First-principles data

We ran rev-vdW-DF2 on Zr2Sn3S4Se6 in P3m1 and found that its V/N is 25.1 Å^3/atom.

We ran PET-MAD-S 1.6 (machine-learned potential) on VTaGe2Si2 in Amm2, No. 38 and found that its V/N is 14.4 Å^3/atom.

When CuTi4 in I4/mmm, No. 139 is calculated with PBEsol, the V/N is 15.5 Å^3/atom.

When CuPt5 in Cmmm, No. 65 is calculated with r2SCAN, the V/N is 14.7 Å^3/atom.

When GaNb2C MAX phase in P63/mmc, No. 194 ((0001)-plane biaxial strain: +1.5%) is calculated with MACE-MPA-0 (machine-learned potential), the V/N is 15.0 Å^3/atom.

We ran r²SCAN+SOC on Cu2PtMg3 in P4/mmm, No. 123 and found that its V/N is 15.3 Å^3/atom.

When SrPd2Al in Pmmn is calculated with PBEsol, the V/N is 21.6 Å^3/atom.

When Rh3YLa2C6 in C2, No. 5 is calculated with r2SCAN, the V/N is 14.5 Å^3/atom.

When BiZnBaBr in R-3m, No. 166 is calculated with r2SCAN, the V/N is 34.9 Å^3/atom.

We ran PBEsol on GaAl2PdSr2 in P-6m2, No. 187 and found that its V/N is 25.2 Å^3/atom.

When LaRhSi in P4/nmm is calculated with PBEsol, the V/N is 20.4 Å^3/atom.

We ran PBEsol on CoIrV in P63/mmc, No. 194 ((0001)-plane biaxial strain: +0.75%) and found that its V/N is 12.3 Å^3/atom.